Simulation summary

TiMo4Al3 (space group I4/mmm) by LDA → average DOS within approximately ±0.2 eV of the Fermi level 0.633 states/eV per atom